Computed values

* Lu-doped wurtzite AlN with Lu on 4.17% of cation sites, fully relaxed, single Al46Lu2N48 SQS, single domain: r2SCAN meta-GGA (remark: the same calculation in r2SCAN+rVV10 missed its lab check) piezoelectric constant d33 5.7 pm/V, piezoelectric constant d31 -2.3 pm/V, piezoelectric constant d15 -2.6 pm/V, piezoelectric constant d33,f of a clamped film (along c) 4.28 pm/V
* SiH3F* → SiH3* + F* on the Si-terminated Mo5Si3(110) surface: harmonic transition-state theory on optB88-vdW//rev-vdW-DF2 (remark: the same calculation in rev-vdW-DF2 missed its lab check on barriers; it probably has a faster way to split) log10 of the forward rate constant in s⁻¹ (200 °C) -0.2, log10 of the forward rate constant in s⁻¹ (300 °C) 2.1, log10 of the forward rate constant in s⁻¹ (400 °C) 3.7, log10 of the backward rate constant in s⁻¹ (300 °C, per site at unit coverages) 0.4, log10 of the reaction probability per collision from the gas (300 °C) -4.7
* amorphous SiO2 with 4.1 OH per nm², reaction O-H* + Si(nPr)(OMe)3 → O-Si(nPr)(OMe)2* + MeOH (Si(nPr)(OMe)3 = trimethoxy(propyl)silane), 1.45 nm² cell: HSE06-D3(BJ)//r2SCAN+rVV10 (remark: not checked against measurements; one patch of a glass that a learned potential made; the slab has a lower form) reaction energy (from the separated reactants to the adsorbed products) -1.33 eV, reaction energy (from the separated reactants to the separated products) -1.00 eV, desorption energy of the gaseous product 0.33 eV
* Si(100) (2×1) reconstructed surface with every dimer atom capped by one H, reaction H2 → H* + H* (opening one of the surface's Si-Si bonds), 1.18 nm² surface unit cell: r2SCAN+rVV10 length of the new H-Si bond in the product (shorter of two) 1.49 Å, length of the new H-Si bond in the product (longer of two) 1.49 Å
* hydroxylated m-ZrO2(-111) surface (4.5 bridging OH/nm²), reaction O-H* + MoCp2H2 → O-MoH(C5H5)2* + H2 (MoCp2H2 = bis(cyclopentadienyl)dihydridomolybdenum), cell footprint 1.33 nm², gas pressure set to 10 Pa: transition-state theory on optB88-vdW//r2SCAN+rVV10 (remark: r2SCAN+rVV10 missed its lab check on sticking probabilities; includes a rearrangement of the surface; with estimated vibrations) log10 of the rate constant of the reaction from the adsorbed state in s⁻¹ (250 °C) -4.7
* bare AlN(10-10), band of the antisymmetric C-H stretch of CH3 bonded to Al and Si (one mode per cell) at the reacting site after the step SiMe3(NMe2) → SiMe3* + NMe2*, 0.9 nm² supercell: rev-vdW-DF2 (remark: not checked against measurements; the product may have lower forms) infrared intensity (per cell, field normal to the surface) 0.1 km/mol
* the gas-phase reaction SiI4 + NH3 → SiI3(NH2) + HI: PBE0-D3(BJ) reaction enthalpy at 298 K 17.1 kJ/mol, reaction entropy at 298 K and 1 bar 25 J/(mol K)
* one Re atom on suspended single-layer 1H-WSe2 with two vertically aligned Se vacancies, one per face: RPBE on r2SCAN+rVV10 geometries (remark: the same calculation in r2SCAN+rVV10 missed its lab check; a second code binds it more weakly) binding energy (at its deepest site, against the free atom, positive if bound) 3.50 eV, energy relative to the free atom (at the transition state for passing through) -2.08 eV
* H-transfer step from adsorbed CH3NH2 to the W(110) surface, CH3NH2* → CH3NH* + H*: RPBE//rev-vdW-DF2 (remark: not checked against measurements) reaction energy (each species adsorbed separately) -0.65 eV
* first transition state in the aqueous cleavage of the Ga-O bond of GaF2(H2O)-OGa(OH)2(H2O) (a cluster model of Ga2O3) by H2O2 (keeping its O-O bond), 3 further explicit waters, etchant at 1 mol/L, a path on which the metal first binds the new group; at this point: Ga-O forms: B3LYP-D4/C-PCM Ga-O distance (bond to the leaving group) 1.912 Å, magnitude of the imaginary frequency 73 cm-1, Ga-O distance (forming bond) 2.899 Å, angle between the forming bond and the bond to the leaving group 73 degrees
* gaseous CrO2, name: chromium dioxide: CCSD(T)//ωB97X-D3(BJ) (remark: a large triples correction) adiabatic ionization energy 9.38 eV
* amorphous In-Ga-O with In:Ga = 1:2, In atom (bonded to 6 O at 2.07 to 2.53 Å), pristine, quenched model 1: r2SCAN meta-GGA (remark: such values missed their lab check, which had only other elements; a learned potential made the glass) quadrupole coupling C_Q of ¹¹⁵In 244 MHz, field-gradient asymmetry η 0.75
* SiO2 on diamond(111), mean line of the regular C atoms inside the diamond in a stack: PBEsol ΔSCF on HSE06 geometries (remark: one small model of the interface) core-level C 1s binding energy (from the valence band maximum of diamond, calibrated to one measured line) 285.15 eV
* reaction Ti(N(CH3)2)(Cp)* → Ti(N(CH3)2)* + (Cp)* on Si/Ti-terminated C54-TiSi2(131) (axes a < b < c): r2SCAN+rVV10//rev-vdW-DF2 (remark: this method puts whole depositions too far uphill) reaction energy (each species adsorbed separately) 1.03 eV
* a-Al2O3 with a surface OH coverage of 7.2 per nm², reaction O-H* + MoO2Cl2 → O-MoO2Cl* + HCl at a full inhibitor layer of butylphosphonic acid (bound by BuPO3H2 + OH* → PC4H10O3* + H2O; 5.4 per nm²), less one molecule per cell,, 1.11 nm² surface unit cell: ωB97M-V//r2SCAN+rVV10 (remark: not checked against measurements; one patch of a glass that a learned potential made; the reference layer relaxed to a lower form; the slab has a lower form) reaction energy (from the separated reactants to the adsorbed products) -0.53 eV, reaction energy (from the separated reactants to the separated products) -0.97 eV
* reaction RuCp2* → Ru(Cp)* + (Cp)* on Ru(10-15): harmonic transition-state theory on rev-vdW-DF2 (remark: this method missed its lab check on barriers; DFT didn't follow the whole path) log10 of the forward rate constant in s⁻¹ (200 °C) 11.4, log10 of the forward rate constant in s⁻¹ (300 °C) 11.5, log10 of the forward rate constant in s⁻¹ (400 °C) 11.6, log10 of the backward rate constant in s⁻¹ (300 °C, per site at unit coverages) -3.1, log10 of the reaction probability per collision from the gas (300 °C) 0.0
* neutral Kr atom interacting with a neutral Os atom in vacuum, lowest unrestricted SCF solution located: scalar-relativistic LDA (remark: unlike r2SCAN's) net number of unpaired spins (0.35 Å apart) 0.00, net number of unpaired spins (2.2 Å apart) 2
* Hf3Au2Al (Fd-3m), r2SCAN structure: HSE06 + Boltzmann transport with a constant relaxation time (remark: the same calculation in r2SCAN missed its lab check on Hall coefficients for a constant mean free path) ordinary weak-field Hall coefficient at 295 K (negative if electron-like) 1.52 ×10⁻¹⁰ m³/C
* monoclinic HfO2 (P21/c), La on Hf's site next to interstitial H, net spin 1 μB at charge +1 and 0 μB at charge 0, in a metastable form at charge 0: r2SCAN meta-GGA (remark: one charge would lose its carrier to a band; from an extrapolated curve; such values missed their lab check) relaxation energy (charge +1, from the geometry of charge 0) 0.97 eV, Huang Rhys factor (charge +1, from the geometry of charge 0) 37
* a-Si3N4 with 4.3 NH2/nm² and 4.3 NH/nm², trimethylaluminium adsorbed, 1.16 nm² surface unit cell: rev-vdW-DF2//r2SCAN+rVV10 (remark: not checked against measurements; one patch of a glass that a learned potential made; the slab has a lower form) molecular adsorption energy (negative if bound) -1.47 eV
* amorphous mixed oxide of indium, gallium and zinc in the atomic proportions 3:1:1, O atom (neighbours Ga at 1.80 Å (which has 4 O), In at 2.06 Å (4 O), Zn at 2.06 Å (5 O); 3.22 Å from the defect) at an O vacancy (charge 0; the missing O was bonded to 3 In and 1 Ga; nearest metals Ga at 1.6 Å, In at 1.8 Å, In at 2.4 Å, In at 2.7 Å and In at 3.4 Å), 1 eV broadening, energies calibrated against the measured ZnO peak: LAK with a full core hole on r2SCAN geometries (remark: not checked against measurements; a learned potential made the glass) peak cross-section of the O K-edge absorption (1st of 4 peaks) 0.82 Mb, peak cross-section of the O K-edge absorption (2nd of 4 peaks) 0.90 Mb, peak cross-section of the O K-edge absorption (3rd of 4 peaks) 0.61 Mb, peak cross-section of the O K-edge absorption (4th of 4 peaks) 0.51 Mb
* 4H-silicon carbide, O_{i} center, 4H polytype, charge +1, spin 1/2, about Cs symmetry, nucleus: Si with 1 O at 1.76 Å and 3 C at 1.83 to 1.86 Å, 2.55 Å from the atom with the most spin, mean of 2 alike: r2SCAN on HSE06 geometries (remark: the isotropic part lacks core polarization) isotropic ²⁹Si hyperfine coupling a -24.7 MHz, axial ²⁹Si hyperfine coupling b (A∥ = a + 2b) -1.72 MHz
* NiAl(110) surface carrying 4.3 Cl atoms per nm² on its terrace, etch step *AlCl2 + *Cl → AlCl3(g) (the Al is an adatom, and takes Cl from the terrace), surface unit cell of 0.92 nm²: transition-state theory on rev-vdW-DF2//r2SCAN+rVV10 (remark: not checked against measurements; the products lie above the transition state) log10 of the rate constant of crossing the barrier in s⁻¹ (25 °C) 8.3, log10 of the rate constant of crossing the barrier in s⁻¹ (250 °C) 10.2, log10 of the rate constant of crossing the barrier in s⁻¹ (600 °C) 11.2
* the gas-phase reaction GeCl3(NHiPr) → GeCl3 + NHiPr: PBE0-D3(BJ) Ge-N distance to the leaving ligand in the reactant 1.787 Å, total Wiberg-Mayer bond order to the leaving ligand 0.93, relaxed force constant of the bond that breaks 363 N/m, Bader charge on the leaving ligand in the reactant -0.43 e, electronic dissociation energy to unrelaxed fragments 335 kJ/mol